Calculated properties

Be$_{4}$CdS$_{3}$Se$_{2}$ (space group R3m), (11$\bar{2}$0) surface plane, 7.2-Å-thick slab | r2SCAN+D4 | conduction band minimum below the vacuum level: 3.12 eV
ordered Mg$_{0.5}$Zn$_{0.5}$O, slab model of the (010) surface, t$_{film}$ ≈ 11 Å, surface ∥ parent {10-10}_hex | HSE06@PBE | conduction band minimum below the vacuum level: 3.19 eV
SnGeSe2 (space group Pmc21), sheet, 1 layer | rev-vdW-DF2 (remark: doubtful) | conduction band minimum below the vacuum level: 3.45 eV
orthorhombic Br$_{3}$CsPb, (010) surface plane, 9.3-Å-thick slab | DFT-PBE | conduction band minimum below the vacuum level: 2.72 eV
InS (space group P63/mmc), sheet, 2 layers | r2SCAN+D3(BJ) | conduction band minimum below the vacuum level: 4.52 eV
ordered SnS$_{1.25}$Se$_{0.75}$, 2D form | revPBE (remark: doubtful) | conduction band minimum below the vacuum level: 5.08 eV
MgCdSSe (space group P3m1), (11-20) surface, 8.3 Å film | PBE+D3(BJ) | conduction band minimum below the vacuum level: 3.78 eV
CaC2-I (space group I4/mmm), (110) surface, 16.2 Å film | LAK | conduction band minimum below the vacuum level: 3.31 eV